Simulation summary

PBEsol run on (11-20)-oriented ordered CdSe0.2Te0.8 surface [R3m, no. 160], 9.2 Å film finished: valence band maximum below the vacuum level = 5.41 eV
PBE run on (100)-oriented ordered GeS0.75Se1.25 surface [C2, no. 5], 15.3 Å film finished: valence band maximum below the vacuum level = 5.75 eV
revPBE run on Sn3GeSi2 [Imm2], (010) surface, 8.6 Å film, hydrogen-capped finished: valence band maximum below the vacuum level = 4.09 eV
PBE run on (11-20)-oriented ordered Ga0.5Al0.5BN2 surface [P3m1, no. 156], 4.3 Å film finished: valence band maximum below the vacuum level = 4.97 eV
HSE06@PBE run on monoclinic indium monoselenide, nanosheet, 2 layers finished: valence band maximum below the vacuum level = 5.83 eV
PBEsol run on (001)-oriented ordered Hf0.5Zr0.5O2 surface [P2_1/m, no. 11], 21.4 Å film (remark: doubtful: the cells may differ in a second way, such as a distortion that only some of them made, so their differences needn't come from the stated change) finished: valence band maximum below the vacuum level = 5.76 eV
PBEsol run on wurtzite AgBr [P63mc], (11-20) surface, 17.4 Å film finished: valence band maximum below the vacuum level = 6.07 eV [experiment: AgBr (Fm-3m): ionisation energy = 6 eV (photoemission threshold)]
PBE+D3(BJ) run on (010)-oriented monoclinic digallium triselenide surface, 11.7 Å film finished: valence band maximum below the vacuum level = 5.23 eV